Simulation summary

Formula	System	Functional	Remark	TS bond distance Sn-Ge, shorter of the two bonds formed in the reaction [angstrom]	TS bond distance Sn-Ge, longer of the two bonds formed in the reaction [angstrom]	Lower bound on the TS imaginary frequency [cm⁻¹]
clean Ge(001)-(2×1) surface	reaction SnCl2(g) → SnCl2* (addition to dangling bonds; the Sn atom bridges the two sites) at neighbouring atoms of two dimers in one row (bare Ge and bare Ge), 2.56 nm² slab cell	r²SCAN+rVV10	the saddle may be that of another motion	2.68	3.11	28